First-principles data

compound; symmetry; system; functional; remark; result
gas-phase reaction AlHCl2 → AlHCl + Cl; -; -; r2SCAN-D4//PBE0-D3(BJ); not checked against measurements; bond dissociation enthalpy at 298 K 485.0 kJ/mol
CoSi2; Fm-3m; free-standing 0.61 nm thick (111) film, 6 atomic layers, both faces Si-terminated and cut 0.77 Å above the next Co layer, 300 K, current along [10-1]; RPBE on rescaled r2SCAN geometries; not checked against measurements; "ballistic conductance per width 8.28 G₀/nm; ballistic conductance per cross-sectional area 1.03 ×10¹⁵ S/m²; ratio to the bulk's ballistic conductance per area 1.32; ratio to the bulk's conductivity (at the same constant relaxation time) 1.06"
the gas-phase reaction Nb((CH3)3CN)(N(CH3)2)3 → Nb((CH3)3CN)(CH3NCH2)(N(CH3)2) + HN(CH3)2; -; -; optB88-vdW//PBE0-D3(BJ); "the same calculation in ωB97M-V missed its lab check on main-group barriers; the saddle lies below the separated products"; activation enthalpy at 298 K (one step) 138.1 kJ/mol
bond scission in a free GeCl(OH)2 molecule to form GeCl(OH) and OH; -; -; ωB97M-V//ωB97X-D3(BJ); not checked against measurements; bond dissociation energy at 0 K 2.00 eV